Compound, Space group, Case, Method, Remark, Theoretical band gap [eV]
TiNb₂C (titanium niobium carbide), P6₃/mmc, "(101̄0) face, thickness t = 10.6 Å", HSE06, -, 0.00
Fe-Ru-Ga compound FeRu₃Ga₄, P4/mmm, -, r²SCAN+rVV10, -, 0.00
Mo-Pt compound MoPt₂, Immm, "(001) face, thickness t = 4.1 Å", r2SCAN, -, 0.00
double half-Heusler InNi₂SbTi₂, -, -, HSE06, -, 0.60
WRh3, Pmmn, -, HLE17, -, 0.00
Sr-Mg-Ti-Pt compound SrMgTiPt₂, I4̄m2, "(100) face, thickness t = 6.4 Å", HSE06, -, 0.00
Co₂Ge₃O₈ (100), C2/m, thickness t = 9.5 Å, r2SCAN, "doubtful: the cells may be in different spin or electronic states, so their differences needn't come from the stated change", 1.03
V-Pd compound V₄Pd₅, -, "(001) surface slab, t ≈ 7 Å, outermost Pd atoms replaced with Ag", HSE06, -, 0.00
NbWB (niobium tungsten boride), Cmcm, "(001) face, thickness t = 6.3 Å", PBEsol, -, 0.00
Hg3Zn2Te5, R3m, "(11-20) surface, 9.0 Å film", HISS, -, 1.93
HZO (HfZrO₄), Pc, "(010) face, thickness t = 10.1 Å", PBE0@PBE, -, 6.01
Ti4CN2, P1, -, HSE06, -, 0.00
La-Y-Ru-Cu compound LaYRuCu, F4̄3m, "(110) face, thickness t = 12.2 Å", WC, -, 0.00
Nb₄GaSb₂ (niobium gallium antimonide), I4/mcm, -, HSE06, -, 0.00
Ca4SnP, P4/mmm, "(101) surface, 8.2 Å film", HISS+SOC, -, 0.00
Br₄F₂NbRb₂, C2/m, -, PBEsol+DMFT, -, 0.42